We ran r2SCAN on an O atom (bonded to 2 In and 1 Zn; 3.09 Å from the defect) at interstitial H (charge +1; as a hydroxyl; nearest metals Ga at 2.5 Å, Zn at 2.5 Å, Ga at 2.7 Å, Ga at 3.4 Å and In at 3.4 Å) in amorphous InGaZnO4 generated with a cooling rate of 270 K/ps (remark: not checked against measurements; a learned potential made the glass; without the cell's charged background, about 0.2 eV higher per unit of positive charge; with the core hole its sign may differ) and found that its initial-state O 1s binding-energy shift (relative to its element's mean in the defect-free film) is -0.22 eV and its initial-state O 1s binding-energy shift (relative to the same atom without the defect) is 0.11 eV.